First-principles data

The band of the bend of OH bonded to Si (mixed with the Si-O stretch of OH bonded to Si; motion of the slab's own bonds; the higher in wavenumber of 2 such; 2 modes per cell) at the reacting site before the step O-SiMe3* + AlMe3 → O-AlMe2* + SiMe4 (earlier: SiMe3(NMe2) binds at O-H and loses NMe2 as HNMe2) on OH-terminated α-cristobalite SiO2(101) with 4.9 single Si-OH groups per nm² (1.6 nm² cell) was studied in DFT (PBEsol) (remark: not checked against measurements; rough, from few k-points), where its infrared intensity (per cell, summed over both in-plane directions) equals 230 km/mol.